* MgCu5Zn4 (P4/mmm): DFT-r2SCAN Cu 3d partial density of states at the Fermi level per eV per Cu atom 0.066, Zn 3d partial density of states at the Fermi level per eV per Zn atom 0.006